non-crystalline InGaZnO4 formed by cooling at 270 kelvin per picosecond, Zn atom (bonded to 4 O and 1 H; to 5 O without the defect; 1.80 Å from the defect) at an O vacancy holding one H (charge +1; as H on metal; the missing O was bonded to 2 In, 1 Ga and 1 Zn; nearest metals In at 2.0 Å, Zn at 2.2 Å, In at 2.8 Å, Ga at 3.3 Å and Ga at 3.5 Å) / HSE06 on r2SCAN geometries (remark: such values missed their lab check; a learned potential made the glass; includes a lasting rearrangement of the glass) / ⁶⁷Zn quadrupolar coupling constant C_Q -12.8 MHz